Simulation summary

r²SCAN+rVV10//rev-vdW-DF2 gives SiH3SiH2 on Si-precovered (11.8 nm⁻²), Si-terminated TaSi2(10-12) (1.53 nm² surface supercell) (remark: the same calculation in rev-vdW-DF2 missed its lab check on clean surfaces; the clean surface was searched harder than the layer) a change in adsorption energy relative to the clean surface (positive = weaker binding) of 0.46 eV.

r²SCAN on r²SCAN+rVV10 geometries gives a surface O atom (bonded to Zr, and to B of the adsorbate; accepting an H bond from O; 0.3 Å above the adsorbate-free surface's top heavy atom) beside the adsorbed product of the step O-H* + BCl3 → O-BCl2* + HCl on hydroxylated monoclinic ZrO2(-111), with 4.5 bridging OH per nm² (coverage 0.75 per nm²) (remark: the product may have lower forms) an atoms-in-molecules (AIM) charge on O in the ground state of -1.47 e and a Bader charge of O with the core hole (hole charge included) of -0.86 e.

r²SCAN+rVV10 + harmonic transition-state theory on rescaled r²SCAN geometries and vibrations predicts that P interstitial migration in Pt (platinum) (#225) (PH3/H2 atmosphere at 1 bar per gas, treated as a dilute solid solution with no compound precipitation) (remark: not checked against measurements; run without spin, though r2SCAN would give the crystal moments; the small cell strains the saddle, raising its energy; beyond the dilute limit, so only a formal value) has a base-10 logarithm of the permeability in atoms per meter per second at 800 °C of 15.9.

HSE06 on r²SCAN geometries predicts that an O atom (bonded to 3 Ga; to 1 In and 3 Ga without the defect; 2.58 Å from the defect) at interstitial H (charge -1; as a hydroxyl; nearest metals Ga at 2.3 Å, Ga at 2.6 Å, In at 2.7 Å, Ga at 2.8 Å and Ga at 3.1 Å) in amorphous InGaO_x (In/Ga = 1/5) (remark: such values missed their lab check; a learned potential made the glass; metals trap two of the electrons, and in HSE06 such forms are almost never as stable as charge +1) has a ¹⁷O quadrupole coupling C_Q (eQV_zz/h) of 5.09 MHz.

r²SCAN with HSE06 band edges gives an interstitial As atom in ordered inverse spinel zinc orthostannate (#91) (each chemical potential set to the energy per atom of the pure element) (remark: a lower state may be missing; an unsure finite-size correction; not checked against measurements) a midgap formation energy of 1.46 eV and a thermodynamically stable charge state at EF = E_VBM + Eg/2 of 3 e.

r²SCAN+rVV10 gives the reaction Si-O + H2S → Si-SH + H-O of one molecule with one Si-O bond in borophosphosilicate glass with three B and two P to 14 Si (modelled as Si28B6P4O75) (at one 1.61 Å bond picked as typical, with the attacked Si bonded to 4 O, and the leaving O to 2 Si at an angle of 150° to the bond, before the molecule comes) (remark: the glass is a bond-switching model) a Bader charge on the attacked Si atom of 3.27 e and an AIM charge on the departing oxygen atom of -1.63 e.

ωB97X-D3(BJ) predicts that the homogeneous gas reaction Ta(CH3)3Cl2 + GeH3 → Ta(CH3)3Cl + GeH3Cl (abstraction route) (remark: a structure keeps a stray imaginary mode) has a doublet TS entropy relative to isolated reactants (T = 298 K, p = 1 bar) of -159.1 J/(mol K) and a zero-point vibrational energy contribution to the enthalpy of activation from separated reactants along the doublet path of 8.6 kJ/mol.

r²SCAN+rVV10 on rescaled PBEsol geometries predicts that the Cu solute atom at the (111) surface of Al (aluminum) (#225) (close-packed B step (triangular riser) of the non-reconstructed (332) vicinal face, 13.1 Å terrace width, Cu line density 1 per 8.5 Å of step) (remark: this method missed its lab check) has an energy gain on moving from the preferred terrace site to the preferred step site (positive if more stable at the step) of 0.15 eV, a ΔE_step per unit step length (Cu, terrace → step) of -17 meV/Å, a log10 of the step-to-terrace site occupancy ratio (most stable site of each, dilute Boltzmann estimate at 25 °C) of 2.5, a log10 of the step-to-terrace site occupancy ratio (most stable site of each, dilute Boltzmann estimate at 200 °C) of 1.6 and a log10 of the step-to-terrace site occupancy ratio (most stable site of each, dilute Boltzmann estimate at 400 °C) of 1.1.

r²SCAN+rVV10 predicts that Sr:Hf0.5Zr0.5O2 in the antipolar Pbca phase, 3.12 cation% Sr, with compensating V_O on 1.56% of O sites (epitaxial constraint: polar phase (001), biaxial strain -2%, orientation of lowest energy for this phase, 1 SQS, Zr16Hf15SrO63) has a Q_Bader(Sr), mean of 1.60 e, a Q_Bader(Hf), mean of 2.72 e, a Q_Bader(Zr), mean of 2.68 e and a Q_Bader(O), mean of -1.36 e.

RPBE predicts that Sc at the Σ11 (332)[1-10] symmetric tilt grain boundary in bcc Mo (1 solute atom per 0.93 nm²) (remark: only its sign in r2SCAN was checked against measurements) has a free-surface minus interface segregation energy per solute atom (Rice-Wang, negative = embrittling), with the most stable site on either fracture surface of -0.90 eV.

r²SCAN-D4/SMD//B3LYP-D4 predicts that silicon oxidation by aqueous H2SO5 in the cluster approximation (Si-Si bond of SiH(OH)2-SiH3) (3 extra explicit H2O, preassociated etchant at 1 mol/L, concerted oxidation) (remark: this method missed its lab check; the change with temperature is unreliable) has a base-10 logarithm of the per-bond Eyring rate in s⁻¹ at 80 °C and a pre-associated etchant concentration of 1 mol L⁻¹ of 2.3 and a base-10 logarithm of the per-bond Eyring rate in s⁻¹ at 130 °C and a pre-associated etchant concentration of 1 mol L⁻¹ of 2.4.

r²SCAN+rVV10 predicts that wurtzite Al0.75Sc0.25N with Ca on 4.17% of the cation sites and Si on 4.17% of the cation sites (stress-free, one quasi-random Al32Sc12Si2Ca2N48 cell, uniform polarization reversal through the layered hexagonal structure) (remark: this method missed its lab check; real films switch at far lower fields) has a theoretical intrinsic coercivity from the steepest slope of the polarization-reversal path, forward of 19.5 MV/cm and an ideal coercive field from the steepest point of the switching energy profile, backward of 17.2 MV/cm.

r²SCAN ΔSCF on r²SCAN+rVV10 geometries gives a surface Si atom (bonded to 3 O, and to S of the adsorbate; 1.0 Å below the adsorbate-free surface's top heavy atom) beside reacted atomic S (turned into HOS (with OH from the slab, on Si)) on hydroxylated α-quartz SiO2(0001) (9.7 geminal OH/nm²) (coverage 0.70 × 10¹⁴ cm⁻²) (remark: its lab check passed, but had no case like this; other products may be lower) a Si 2p3/2 binding energy (referenced to the vacuum level of the adsorbate-free surface, calibrated to one measured line) of 108.24 eV, a binding energy offset of the silicon 2p3/2 photoemission peak from the substrate's own peak of -0.45 eV, an initial-state contribution to the substrate-referenced silicon 2p3/2 binding-energy shift of -0.17 eV and a Si 2p3/2 core-level shift from the substrate line (final-state part only) of -0.28 eV.

ωB97M-V//ωB97X-D3(BJ) gives gaseous Co(CO)(thf) (name: carbonyl(tetrahydrofuran)cobalt) (remark: not checked against measurements; the ion is at best metastable; spin-contaminated) an adiabatic electron affinity (optimised anion fragmented but still loosely held together) of -0.37 eV.

PBEsol gives the band of the N-C stretch of CH3 bonded to N (mixed with the N-C stretch of CH2 bonded to C and N; C-C stretch of CH3 bonded to C; the higher in wavenumber of 2 such; 2 modes per cell) at the reacting site after the step Ge-H* + Hf(NEtMe)4 → Ge-Hf(NEtMe)3* + HNEtMe on Ge(100)-(2×1), with one H on each dimer atom (1.3 nm² cell) (remark: not checked against measurements; the product may have lower forms) an infrared intensity I⊥ (per cell, field perpendicular to the surface plane) of 6.5 km/mol.

HSE06 predicts that O interstitial near the amorphous Al2O3/amorphous SiO2 interface (2.0 Å deep in the amorphous Al2O3 measured from interface #1, number of Al bonds 3 for charge +2 e and 4 for charge -2 e) (remark: one site in one model; a metastable level; includes a wider rearrangement of the stack; the defect moves or rebonds away from this site; not converged with the cell's size; this method missed its lab check) has a defect level (+1/0) above EV of a-Al2O3 of 1.24 eV, a conduction band minimum of amorphous Al2O3 minus the (+1/0) charge transition level of 4.20 eV, a defect level (+1/0) above EV of a-SiO2 of 1.76 eV, a conduction band minimum of amorphous SiO2 minus the (+1/0) charge transition level of 5.71 eV, a defect level (0/-1) above EV of a-Al2O3 of 1.72 eV and a conduction band minimum of amorphous Al2O3 minus the (0/-1) charge transition level of 3.72 eV.

PBEsol on r²SCAN geometries predicts that Sb on Ru's site in Ru (P63/mmc) (remark: not checked against measurements) has a heat of solution of Sb from bulk antimony of 0.72 eV.

HSE06 predicts that a pair made of a N atom occupying an O lattice site and a vacancy on the Y sublattice in C-type yttrium(III) oxide (charge +1, spin 1/2, on the Y site with 6 O at a mean 2.28 Å, about C1 symmetry, nucleus: Y with 6 O at 2.22 to 2.43 Å, 3.62 Å from the atom with the most spin) has a spin density integrated over the atom's Voronoi cell of 0.002 electrons, a Nd↑ − Nd↓ in the atom's PAW sphere of 0.002 electrons and a f-orbital spin population in the atom's PAW sphere of 0.001 electrons.

HISS gives As on Si's site next to Pt on Si's site in diamond cubic Si (Fd-3m) (net spin 1 μB at charge 0 and 2 μB at charge -1) (remark: the spin is unsure; such values missed their lab check) a Franck–Condon shift dFC in charge state 0, from the geometry of charge state -1 of 0.14 eV, a S (q = 0, from the q = -1 geometry) of 6.4, an effective phonon energy at charge 0, 0/-1 configuration coordinate of 22 meV, a Franck–Condon shift dFC in charge state -1, from the geometry of charge state 0 of 0.13 eV, a S (q = -1, from the q = 0 geometry) of 6.2 and an effective phonon energy at charge -1, 0/-1 configuration coordinate of 22 meV.

RPBE predicts that W substituted for Al at the metastable coincidence heterointerface between (110)-oriented RuAl and O-terminated (0001)-oriented α-quartz SiO2 (1.26 nm² of interface per solute atom, surface cell ratio 10:6, relative rotation 0°, residual SiO2 strain 1.1% / -1%) (remark: the same calculation in r2SCAN missed its lab check; an idealized interface, with no sites tried inside the SiO2; the partner has distorted; the clean interface may be only metastable; the host has moments that may be an artifact; the interface was relaxed in a higher electronic state; the conductor would break within itself first; the fracture surfaces are metastable; the bare oxygen-rich face may have a lower form) has a free-surface minus interface segregation energy per solute atom (Rice-Wang, negative = embrittling), with the solute on the RuAl fracture surface of 0.07 eV.

HISS gives an O vacancy near the interface of SiO2 on Si3N4 (model 2) (distance to interface 1 = 2.2 Å, in a-SiO2, Si coordination number 2) (remark: one site in one model; the same calculation in HSE06 missed its lab check) an effective correlation energy U (negative for negative-U behavior), charge state +1 of -0.38 eV and an effective correlation energy U (negative for negative-U behavior), charge state 0 of 4.21 eV.

RPBE//r²SCAN+rVV10 predicts that the reaction Si2H6(g) → SiH3* + SiH3* (dissociative adsorption; SiH3 goes to the Sb atom and SiH3 to the Al atom) at two bonded surface atoms (bare Al and bare Sb) on bare AlSb(110) surface (surface cell area 1.61 nm²) (remark: r2SCAN+rVV10 missed its lab check on barriers) has a transition-state energy relative to the adsorbed state of 1.21 eV, a ΔE‡ measured from the infinitely separated reactants of 1.34 eV, an activation energy for the back reaction of 1.45 eV and an overall activation energy, largest rise from any state to a later one of 1.34 eV.

DD-r²SCAN gives Ir on Si's site in 3C-SiC (F-43m) (net spin 0 μB at charge +1 and 1 μB at charge 0) (remark: such values missed their lab check) a vertical luminescence energy for conduction-band electron capture, initial defect charge +1 of 0.31 eV, an E_abs for electron photoemission to the conduction band from q = 0 (vertical) of 0.89 eV, a vertical optical emission energy, defect to valence band, charge 0 before capture of 1.71 eV and a Franck-Condon photoionization energy for hole release from charge +1 of 2.30 eV.

optB88-vdW//rev-vdW-DF2 predicts that scission of surface-bound CCO into surface-bound CO and a carbon adatom on Ir(100) (remark: not checked against measurements) has a ΔEr (each adsorbed species calculated separately) of -0.95 eV.

RPBE on r²SCAN geometries predicts that Sb substituting for Ru in amorphous Ru37Ta37N26 (unweighted average over sites) (remark: not checked against measurements; a learned potential made the glass; only 2 sites gave a value) has a substitutional formation energy referenced to bulk Sb and bulk Ru of 0.59 eV.

PBEsol on r²SCAN+rVV10 geometries predicts that a perovskite (BaZrO3)_8 cell with Bi occupying 1 and Na occupying 1 of the Ba positions (unstressed, most stable arrangement identified, Pm space group, pseudo-cubic notation with a ≤ b ≤ c) (remark: not checked against measurements) has an average oxygen Born charge along a of -2.94 e, an average Born effective charge of O along the b axis of -2.87 e and an avg. O Born effective charge (BEC, cc component) of -2.87 e.

LAK on r²SCAN geometries predicts that AlP (space group F-43m) doped with 3.8×10²⁰ cm⁻³ Te occupying 1.56% of the P sublattice (periodic dopants in the neutral charge state, lattice vectors of the r2SCAN-relaxed undoped host, spin-orbit effects omitted) (remark: the same calculation in HSE06 missed its lab check) has a computed doped-minus-undoped band gap difference using the host-like band edges of -0.016 eV.

r²SCAN+rVV10 gives the band of the wag of NH2 bonded to Hf (mixed with the torsion of NH2 bonded to Hf; the lower in wavenumber of 2 such; one mode per cell) at the reacting site after the step N-Hf(NH2)(NMe2)2* + NH3 → N-Hf(NH2)2(NMe2)* + HNMe2 (earlier: Hf(NMe2)4 binds at N-H and loses NMe2 as HNMe2, then NH3 replaces the grafted group's NMe2 with NH2, releasing HNMe2) on β-Si3N4(0001) with NH2 and NH coverages of 6.0 and 6.0 nm⁻² (1.5 nm² supercell) (remark: such values missed their lab check in r2SCAN+rVV10; the product may have lower forms; less sure, as it couples to atoms that were held) an ω_harm of 370 cm-1.

rev-vdW-DF2 gives SiH2I2(a) → SiH2I(a) + I(a) on Si-terminated t-WSi2(112) predosed to a coverage of 12.9 O atoms/nm² (1.24 nm² surface supercell) (remark: this method missed its lab check on clean surfaces' barriers; the surface itself rearranges; may include a further rebuilding of the surface; only an estimate, as no saddle converged; it binds differently on the clean surface) a transition-state destabilisation relative to the clean surface, both energies referenced to the gas (positive = less stable) of 1.31 eV.

HSE06 predicts that an O vacancy near the interface of SiO2 on Si0.75Ge0.25(110) at the in-plane lattice constant of Si (distance to interface 2 = 3.4 Å, in a-SiO2, Si coordination number 2) (remark: one site in one model; a metastable level; the carrier is trapped on other atoms nearby; its rebonding leaves an atom further out short of a bond; this method missed its lab check) has a (+2/+1) charge transition level above the VBM of Si0.75Ge0.25 of 0.18 eV, a trap level (+2/+1) below EC of Si0.75Ge0.25 of 0.72 eV, a defect level (+2/+1) above EV of a-SiO2 of 4.04 eV and a conduction band minimum of amorphous SiO2 minus the (+2/+1) charge transition level of 3.43 eV.

HISS predicts that an interstitial Ta atom in α-aluminium oxide (spin state with total moment 1 μB for defect charge 0 and 2 μB for defect charge -1, metastable form of the defect at charge 0) (remark: one charge is never the lowest (negative U); the spin is unsure; one vibration describes it poorly; from an extrapolated curve; such barriers missed their lab check, and real ones can be far lower) has a classical e⁻ capture barrier (CCD curve crossing, q_initial = 0) of 0.33 eV and a nonradiative electron capture barrier in the Marcus approximation, charge state 0 before capture of 0.10 eV.

RPBE//rev-vdW-DF2 predicts that the reaction Ni(CH2CHCH2)2* → Ni(CH2CHCH2)(CH2CCH2)* + H* on Si-terminated NiSi2(111) precovered with 5.2 CH3 per nm² (1.15 nm² surface supercell) (remark: the surface itself rearranges; the reactant is unbound in this method, so this means little) has an activation energy from the adsorbed reactant of 1.79 eV.